Calculated properties

formula & symmetry & system & observed & functional & remark & result \\
\hline
Dy1 In2 Ni1 & #63 & - & - & HSE06 & - & net magnetic moment 1.3 μB per atom \\
YRhBC & P4/nmm & O substituting for C, 1 in 8 & - & r2SCAN+D3(BJ)-ATM & - & substitution energy -5.7 eV \\
ZnSe(11$\bar{2}$0) & R3m & 4.0 Å film & ZnSe (F-43m): electron affinity = 4.09 eV (approximate value) & HSE06 & - & electron affinity 2.9 eV \\
MgLi$_2$I$_4$ & Cmmm & - & - & HSE06 & - & calculated widest gap near the Fermi level 4.330 eV; calculated gap between filled and empty levels 4.330 eV \\
Rh$_4$MgSr$_2$Ge$_3$ & P$\bar{4}$m2 & neutral germanium-on-rhodium antisite defect ($\mathrm{Ge_{Rh}}$) (site 2 of 3), 30-atom cell & - & PBEsol & - & density of states within about 0.4 eV of the Fermi level 0.465 states/eV per atom \\
MnTiSr$_2$Se$_6$ & P$\bar{3}$m1 & - & - & PBEsol+DMFT & - & largest lasting moment of a d shell in the paramagnet 2.956 μB; largest instantaneous moment of a d shell 3.226 μB \\
ScIn2AlN4 & P3m1 & Zn substituting for Al, 1 in 4 & - & r2SCAN & - & lattice constant a 3.464 Å; lattice constant c 10.86 Å; mean distance from the doped site to its 4 nearest neighbours 2.128 Å; change in volume per atom 0.629 % \\
CoRhSrSi$_2$ & I$\bar{4}$m2 & - & - & PBEsol & - & lowest optical phonon at the zone centre (negative if imaginary) 150.1 cm⁻¹ \\
Al$_2$ZnNiIr$_2$Zr$_3$ & Cm & hafnium substituting for zirconium ($\mathrm{Hf_{Zr}}$) (site 1 of 2), 1 in 9 & - & LDA & - & density of states within about 0.4 eV of the Fermi level 0.577 states/eV per atom \\
Al$_2$Cu$_9$Ge & P4/mmm & neutral germanium-on-copper antisite defect ($\mathrm{Ge_{Cu}}$) (site 2 of 4), 48-atom cell, from the pure elements & - & PBEsol & - & formation energy 0.7 eV \\
V3Cr5 & P4/mmm & (110) surface, 6.1 Å film & - & PBEsol & - & calculated band gap 0.0 eV \\
Sc$_2$Y$_3$(11$\bar{2}$0) & R$\bar{3}$m & 6.8 Å film & - & r2SCAN & - & surface energy 1.2 J/m² \\
Hf$_3$CSb & Cmcm & - & - & PBEsol & - & formation energy -0.8 eV per atom \\
SrN(001) & C2/m & 19.9 Å film & - & HISS & doubtful: it includes the strain energy of another functional's geometry & surface energy 0.5 J/m² \\
ZrCaO$_3$(0001) & R$\bar{3}$ & 10.1 Å film & - & HSE12s & - & calculated smallest direct gap 4.951 eV \\
ZnIr$_4$Ca$_2$P$_3$ & P$\bar{4}$m2 & neutral iridium-site vacancy ($\mathrm{V_{Ir}}$) (site 2 of 3), 30-atom cell, from the pure elements & - & r2SCAN+D3(BJ) & doubtful: it includes the strain energy of another functional's geometry & formation energy 1.6 eV \\
Sc2NbSi2 & P4/mbm & - & - & PBEsol & - & density of states within about 0.4 eV of the Fermi level 0.786 states/eV per atom \\
Bi$_2$AsSe(10$\bar{1}$0) & R$\bar{3}$m & 10.6 Å film & - & r2SCAN & - & work function 4.2 eV \\
SnYMg$_2$N & P4/mmm & neutral tin-site vacancy ($\mathrm{V_{Sn}}$), 30-atom cell & - & HSE06 & - & density of states within about 0.4 eV of the Fermi level 0.152 states/eV per atom \\
SnSc$_2$As & R$\bar{3}$m & lutetium substituting for scandium ($\mathrm{Lu_{Sc}}$), 1 in 14 & - & r2SCAN+SOC & - & density of states within about 0.4 eV of the Fermi level 0.354 states/eV per atom \\
CaAg2Zn2 & I4/mmm & - & - & PBEsol & - & bulk modulus 66 GPa \\
Pt$_4$YCa$_3$ & I4/mmm & neutral yttrium-on-calcium antisite defect ($\mathrm{Y_{Ca}}$) (8-fold site), 32-atom cell & - & BEEF-vdW & doubtful & density of states within about 0.4 eV of the Fermi level 0.333 states/eV per atom \\
Y2Cr2CSi2 & C2/m & (100) surface, 8.5 Å film & - & r2SCAN+rVV10 & doubtful: it includes the strain energy of another functional's geometry & surface energy 2.2 J/m² \\
In$_5$Ag & - & (110) surface slab, about 9 Å thick, with Ga for the outermost In & - & HSE06 & - & density of states within about 0.2 eV of the Fermi level 0.335 states/eV per atom \\
YLa$_4$Se$_5$(001) & I4/m & 11.9 Å film & - & LDA & doubtful: it includes the strain energy of another functional's geometry & surface energy 0.7 J/m² \\
InRu$_4$Sc$_5$(110) & P4/mmm & 9.1 Å film & - & mBEEF & - & calculated band gap 0.0 eV \\
AuSrBa$_2$ & P4/mmm & cesium substituting for barium ($\mathrm{Cs_{Ba}}$), 1 in 16 & - & MACE-MPA-0 (machine-learned potential) & - & substitution energy 0.8 eV \\
GaLi$_3$Cs$_2$O$_4$ & Ibam & nickel substituting for lithium ($\mathrm{Ni_{Li}}$) (site 2 of 2), 1 in 12 & - & r2SCAN+rVV10 & - & calculated widest gap near the Fermi level 1.479 eV; calculated gap between filled and empty levels 1.479 eV \\
NiYGe$_3$(100) & Cmmm & 8.1 Å film & - & PBEsol & - & density of states within about 0.2 eV of the Fermi level 0.503 states/eV per atom \\
RuInO4 & P2/c & (001) surface, 5.2 Å film & - & HSE06 & not the ground state & mean distance to the nearest neighbour 1.867 Å; distance between the film's outermost nuclei 4.244 Å; shortest distance between two atoms 1.766 Å \\
Ga$_6$Ni$_2$Co & P$\bar{3}$m1 & iron substituting for nickel ($\mathrm{Fe_{Ni}}$), 1 in 8 & - & PET-OMat-S (machine-learned potential) & - & substitution energy 1.0 eV \\
SnPtS(100) & Pca2$_1$ & 6.1 Å film & - & HSE06 & - & ionization potential 5.9 eV \\